{"compound": "B1 Ba3 N3", "space_group": "P4/mmm", "system": "neutral V_N defect", "method": "r²SCAN", "vacancy-induced Δμ_tot [μB]": 0.00}
{"compound": "In2 Li5 S6 Sb1 Te2", "space_group": "P2", "method": "r²SCAN+rVV10", "calculated electronic band gap [eV]": 1.3}
{"compound": "Ru8C8H", "space_group": "P-6m2", "system": "no spin", "method": "r²SCAN", "ρ [g/cm³]": 9.40, "cohesive energy [eV atom⁻¹]": 6.00, "density of states at the Fermi level [per eV per atom]": 0.58}
{"compound": "Ba2 O6 Te1 Ti1", "space_group": "R3", "method": "r²SCAN", "total magnetic moment per atom [μ_B/atom]": 0.0}
{"compound": "Fe1 Ga3 Ni8", "space_group": "P4/mmm", "method": "r²SCAN", "largest atomic magnetic moment [μB]": 2.84, "net magnetization [T]": 0.44, "magnitude of the spin polarisation of the Fermi-level density of states [%]": 59, "energetic preference for ferromagnetism over the lowest-lying alternative ordering [meV per magnetic atom]": 34}
{"compound": "Al5 Cu5 Ge1 O12", "space_group": "P2/m", "method": "r²SCAN+U+rVV10", "bulk modulus B [GPa]": 171}
{"compound": "Ag1 Al8 O48 Y23", "space_group": "P1", "method": "r²SCAN", "ρ [g/cm³]": 5.00, "energy above the convex hull of competing phases [meV/atom]": 30, "cohesive energy [eV atom⁻¹]": 6.89}
{"compound": "Os5Si4", "space_group": "R-3m", "system": "(10-14) surface", "method": "r²SCAN", "surface formation energy [J/m²]": 1.9}
{"compound": "Ba7 Cu8 O48 Pt1 Si16", "space_group": "P1", "method": "HSE06", "calculated electronic band gap [eV]": 2.3}
{"compound": "B12 Ba3 Se2", "space_group": "I4/mmm", "method": "r²SCAN", "area fraction of the dominant facet family in the Wulff shape [%]": 87, "particle flatness (Wulff model)": 14.26, "particle elongation (Gibbs–Wulff construction)": 1, "sphericity of the equilibrium crystal shape": 0.37}
{"compound": "Nb4Pt4In3Ga", "space_group": "P-43m", "system": "(111) surface", "method": "r²SCAN+rVV10", "remark": "may be polar", "surface formation energy [J/m²]": 2.0}
{"compound": "Tl2Ni2O7", "space_group": "Fd-3m", "system": "neutral O vacancy, O-rich", "method": "r²SCAN", "E_f [eV]": 1.2}
{"compound": "Cu2 Se3 Si1", "space_group": "Imm2", "method": "r²SCAN", "calculated electronic band gap [eV]": 0.0}
{"compound": "Cu6 Ga4 Hf1 Zn2(010)", "space_group": "Immm", "method": "r²SCAN", "remark": "on the HfZn2Ga2 side of (010), N next to Hf, H to Ga and Hf", "energy barrier for NH3 dissociation from the molecularly adsorbed state (r²SCAN) [eV]": 1.13, "transition-state (TS) energy for NH3 splitting at the r2SCAN level [eV]": -0.09, "E_FS(NH3 dissociation, adjacent fragments, r²SCAN) [eV]": -0.83}
{"compound": "SrLa2IrO6", "space_group": "P21/c", "method": "r²SCAN", "bulk modulus B [GPa]": 137}
{"compound": "Ni4 Sn3", "space_group": "Pm", "method": "r²SCAN", "ρ [g/cm³]": 9.02, "energy above the convex hull of competing phases [meV/atom]": 7, "cohesive energy [eV atom⁻¹]": 4.27, "density of states at the Fermi level [per eV per atom]": 0.55}